Computed values

We ran r2SCAN-D4/SMD//B3LYP-D4 on the aqueous cleavage of the Si-O bond of Si(OH)3-OSO2OH (a cluster model of SiO2 in sulfuric acid) by H3PO4 (3 further explicit waters, etchant at 1 mol/L, associative path) (remark: this method missed its lab check; in ωB97M-V/SMD it lies below a neighboring minimum, so is no barrier from that side) and found that its Gibbs free energy of TS2 (Si–O bond cleavage with H transfer) relative to the separated reactants at 25 °C is -10.6 kJ mol⁻¹.
We ran PBE0-D3(BJ)/SMD//B3LYP-D4 on Si-N bond breaking in silicon nitride (modeled by the cluster Si(NH2)2(OH)-NHSiH3) by an aqueous HF/HOAc etchant (associative mechanism, 3 additional explicit waters, preformed etchant complex at 1 mol/L) (remark: this method missed its lab check; in ωB97M-V/SMD it lies below a neighboring minimum, so is no barrier from that side) and found that its G_rel of the 2nd TS (H transfer, 25 °C, reference: reactants at infinite separation) is -51.4 kJ mol⁻¹.
When the aqueous cleavage of the Si-O bond of Si(OSiH3)2(OH)-OH (a cluster model of SiO2) by HF with H3O⁺ (3 further explicit waters, etchant at 1 mol/L, its parts already together, associative path) is calculated with PBE0-D3(BJ)/SMD//B3LYP-D4 (remark: this method missed its lab check; in ωB97M-V/SMD it lies below a neighboring minimum, so is no barrier from that side), the G_rel of the 2nd TS (H transfer, 25 °C, reference: reactants at infinite separation) is 46.9 kJ mol⁻¹, the TS3 free energy referenced to the free reactants (H transfer, 25 °C) is 41.9 kJ mol⁻¹ and the ΔG(TS4) vs. separated reactants (H transfer, 25 °C) is 39.8 kJ mol⁻¹.
We ran PBE0-D3(BJ)/SMD//B3LYP-D4 on the aqueous cleavage of the Ga-O bond of Ga(OH)2(H2O)-OGa(OH)2(H2O) (a cluster model of Ga2O3) by oxalic acid (pathway with the entering group first bound to the metal, at 1 M etchant with 3 more explicit waters) (remark: this method missed its lab check; no saddle was found, so a constrained structure stands in for it; includes the metal's uptake of water; the metal may hold too few waters; forms with a further bridge, which can be much lower, were left out) and found that its G_rel(TS2) at 25 °C (Ga–O bond making, isolated reactants = 0) is -5.3 kJ mol⁻¹.
We ran PBE0-D3(BJ)/SMD//B3LYP-D4 on the aqueous-phase hydrolysis of the Ge-Si linkage by water in the GeH(GeH3)2-SiH3 cluster representing SiGe (3 additional explicit water molecules, pure water, direct pathway without an adduct) (remark: this method missed its lab check; in ωB97M-V/SMD it lies below a neighboring minimum, so is no barrier from that side) and found that its free energy of the second transition state (2 hydrogen transfers) with respect to the isolated reactants at 25 °C is 176.3 kJ mol⁻¹.
When hydrolytic cleavage of the silicon–oxygen bond of the SiO2 model compound Si(OSiH3)2(OH)-OSiH3 by H3O⁺ in aqueous acid (3 additional explicit water molecules, 1 M etchant, associative mechanism) is calculated with DLPNO-CCSD(T)/CBS//B3LYP-D4 plus ωB97M-V/SMD solvation (remark: this method missed its lab check; in ωB97M-V/SMD it lies below a neighboring minimum, so is no barrier from that side; probably too high, as the hydronium must stay beside the bond), the G_rel of the 2nd TS (H transfer, 25 °C, reference: reactants at infinite separation) is 91.9 kJ mol⁻¹.
We ran PBE0-D3(BJ)/SMD//B3LYP-D4 on the B-O bond-breaking reaction in wet etching of borosilicate glass (modeled as a BF2-OSi(OH)3 cluster) by aqueous HF (3 additional explicit water molecules, 1 M etchant, associative mechanism) (remark: this method missed its lab check; no saddle was found, so a constrained structure stands in for it) and found that its Gibbs free energy of TS2 (B–O bond cleavage with H transfer) relative to the separated reactants at 25 °C is 42.1 kJ mol⁻¹.
We ran r2SCAN-D4/SMD//B3LYP-D4 on the wet-etch step in which HF2⁻(aq) cleaves the Si-Si bond of SiH3-SiH3 (cluster model of Si) (3 additional explicit water molecules, 1 M etchant, associative mechanism) (remark: this method missed its lab check; no saddle was found, so a constrained structure stands in for it; in ωB97M-V/SMD it lies below a neighboring minimum, so is no barrier from that side) and found that its G(TS2) − G(separated reactants) for the Si–Si bond-breaking step at 25 °C is 92.0 kJ mol⁻¹.
When the aqueous GeH2(SiH3)-OH + HF reaction (Ge–O cleavage, SiGe cluster model) (3 additional explicit water molecules, 1 M etchant, associative mechanism) is calculated with DLPNO-CCSD(T)/CBS//B3LYP-D4 plus ωB97M-V/SMD solvation (remark: this method missed its lab check; no saddle was found, so a constrained structure stands in for it), the G(TS2) − G(separated reactants) for the Ge–O bond-breaking step at 25 °C is 17.0 kJ mol⁻¹.
When the aqueous cleavage of the Zn-O bond of Zn(OH)(H2O)2-OSn(OH)3 (a cluster model of an oxide of In, Ga, Zn or Sn, such as IGZO or ITO) by oxalic acid (pathway with the entering group first bound to the metal, at 1 M etchant with 3 more explicit waters) is calculated with ωB97M-V/SMD//B3LYP-D4 (remark: this method missed its lab check; the vibrations don't confirm a saddle; includes the metal's uptake of water; the metal may hold too few waters; forms with a further bridge, which can be much lower, were left out), the G_rel(TS2) at 25 °C (Zn–O bond making, isolated reactants = 0) is -95.3 kJ mol⁻¹.
We ran LC-ωPBE-D3(BJ)/SMD//B3LYP-D4 on Si–N scission by HF2⁻(aq) in SiH3-NHSiH3 (H-rich nitride/polysilazane cluster model) (3 additional explicit water molecules, 1 M etchant, associative mechanism) (remark: this method missed its lab check; no saddle was found, so a constrained structure stands in for it) and found that its G(TS2) − G(separated reactants) for the Si–N bond-breaking step at 25 °C is 8.5 kJ mol⁻¹.
We ran ωB97M-V/SMD//B3LYP-D4 on the aqueous oxidation of the Ge-H bond of Ge(SiH3)F2-H (a cluster model of SiGe) by H2O2 (3 further explicit waters, etchant at 1 mol/L, multistep oxidation) (remark: this method missed its lab check; probably too high, as this functional overestimates saddles with a long O-O bond) and found that its relative Gibbs energy of TS2 at 25 °C (forming H–O, breaking Ge–H and O–O, separated reactants = 0) is 131.4 kJ mol⁻¹.